Task: estimate the r2SCAN + T-matrix and Boltzmann transport result for an Al interstitial defect (Al_i) in rhombohedral ZnInGaO4 (space group R3m, No. 160) (ordered model, charge +3, no free-carrier scattering, 1e20 defects/cm³, averaged over directions) (remark: this method missed its lab check on dopants that give free carriers; the defect's scattering is probably a little low; the real, disordered material conducts heat much less well; probably a little high, from the phonon mesh).
Answer: reduction of the lattice thermal conductivity at 300 K 38 % and added thermal resistivity at 300 K 25 m K/kW

Task: estimate the HSE06 (partly with r2SCAN force constants) + T-matrix and Boltzmann transport result for interstitial Mn in zinc-blende GaAs (space group F-43m) (charge +2, 5 unpaired electrons, no free-carrier scattering, 1e20 defects/cm³) (remark: the same calculation in r2SCAN missed its lab check on dopants that give free carriers; the defect's scattering is probably a little low; leaves out scattering by the defect's spin or reorientation).
Answer: reduction of the lattice thermal conductivity at 300 K 31 % and added thermal resistivity at 300 K 9.9 m K/kW

Q: What does HSE06 (partly with r2SCAN force constants) + T-matrix and Boltzmann transport give for a Zn interstitial defect (Zn_i) in α-Ga2O3 (space group R-3c, No. 167) (charge +2, no free-carrier scattering, 1e20 defects/cm³, averaged over directions) (remark: the same calculation in r2SCAN missed its lab check on dopants that give free carriers; the defect's scattering is probably a little low)?
A: The reduction of the lattice thermal conductivity at 300 K is 19 % and the added thermal resistivity at 300 K is 16 m K/kW.

Q: What does PBEsol (partly with r2SCAN force constants) + T-matrix and Boltzmann transport give for a P interstitial defect (P_i) in beta-Si3N4 (space group P6_3/m, No. 176) (charge +2, 1 unpaired electron, no free-carrier scattering, 1e20 defects/cm³, averaged over directions) (remark: the same calculation in r2SCAN missed its lab check on dopants that give free carriers; the defect's scattering is probably a little low; leaves out scattering by the defect's spin or reorientation; this method makes the pure crystal's conductivity far too high; a defect's relative effect may be much too large)?
A: The reduction of the lattice thermal conductivity at 300 K is 48 %.

Q: What does PBEsol (partly with r2SCAN force constants) + T-matrix and Boltzmann transport give for a Cl interstitial defect (Cl_i) in zinc blende BP (space group F-43m, No. 216) (charge +1, no free-carrier scattering, 1e20 defects/cm³) (remark: the same calculation in r2SCAN missed its lab check on dopants that give free carriers; from a small supercell, whose images affect the defect strongly)?
A: The reduction of the lattice thermal conductivity at 300 K is 61 % and the added thermal resistivity at 300 K is 3.2 m K/kW.

Q: What does PBEsol (partly with r2SCAN force constants) + T-matrix and Boltzmann transport give for Pb on Mg's site in MgO (space group Fm-3m) (charge +2, no free-carrier scattering, 1e20 defects/cm³) (remark: the same calculation in r2SCAN missed its lab check on dopants that give free carriers; the defect's scattering is probably a little low)?
A: The reduction of the lattice thermal conductivity at 300 K is 37 % and the added thermal resistivity at 300 K is 11 m K/kW.

Q: What does PBEsol (partly with r2SCAN force constants) + T-matrix and Boltzmann transport give for a Fe interstitial defect (Fe_i) in alpha-Al2O3 (space group R-3c, No. 167) (charge +1, 3 unpaired electrons, no free-carrier scattering, 1e20 defects/cm³, averaged over directions) (remark: the same calculation in r2SCAN missed its lab check on dopants that give free carriers; the defect's scattering is probably a little low; leaves out scattering by the defect's spin or reorientation; sensitive to a small gap between the defect's levels)?
A: The reduction of the lattice thermal conductivity at 300 K is 28 % and the added thermal resistivity at 300 K is 11 m K/kW.

Q: What does r2SCAN + T-matrix and Boltzmann transport give for a substitutional Ir atom (Ir_Si) in diamond cubic Si (space group Fd-3m, No. 227) (charge -1, no free-carrier scattering, 1e20 defects/cm³) (remark: this method missed its lab check on dopants that give free carriers; rough, as its electronic state depends on the k-points)?
A: The reduction of the lattice thermal conductivity at 300 K is 77 % and the added thermal resistivity at 300 K is 20 m K/kW.

Q: What does HSE06 (partly with r2SCAN force constants) + T-matrix and Boltzmann transport give for a Co-on-C substitution (Co_C) in zinc blende SiC (charge +2, 1 unpaired electron, Co relaxed off the site, like an interstitial beside a vacancy, no free-carrier scattering, 1e20 defects/cm³) (remark: the same calculation in r2SCAN missed its lab check on dopants that give free carriers; the defect's scattering is probably a little low; leaves out scattering by the defect's spin or reorientation; may not be converged in the phonon mesh; from a small supercell, whose images affect the defect strongly; rough, as a distortion around the defect is nearly unstable)?
A: The reduction of the lattice thermal conductivity at 300 K is 74 % and the added thermal resistivity at 300 K is 5.1 m K/kW.

Q: What does r2SCAN + T-matrix and Boltzmann transport give for a Cr-on-Zn substitution (Cr_Zn) in zincite (ZnO) (charge +1, 3 unpaired electrons, no free-carrier scattering, 1e20 defects/cm³, averaged over directions) (remark: this method missed its lab check on dopants that give free carriers; the defect's scattering is probably a little low; leaves out scattering by the defect's spin or reorientation)?
A: The reduction of the lattice thermal conductivity at 300 K is 29 % and the added thermal resistivity at 300 K is 8.5 m K/kW.

Task: estimate the PBEsol (partly with r2SCAN force constants) + T-matrix and Boltzmann transport result for a Fe interstitial defect (Fe_i) in wurtzite GaN (charge +1, 3 unpaired electrons, no free-carrier scattering, 1e20 defects/cm³, averaged over directions) (remark: the same calculation in r2SCAN missed its lab check on dopants that give free carriers; the defect's scattering is probably a little low; leaves out scattering by the defect's spin or reorientation).
Answer: reduction of the lattice thermal conductivity at 300 K 61 % and added thermal resistivity at 300 K 6.9 m K/kW

Task: estimate the PBEsol (partly with r2SCAN force constants) + T-matrix and Boltzmann transport result for a Li interstitial defect (Li_i) in diamond (C) (neutral, 1 unpaired electron, 1e20 defects/cm³) (remark: the same calculation in r2SCAN missed its lab check; leaves out scattering by the defect's spin or reorientation; from a small supercell, whose images affect the defect strongly).
Answer: reduction of the lattice thermal conductivity at 300 K 58 % and added thermal resistivity at 300 K 0.61 m K/kW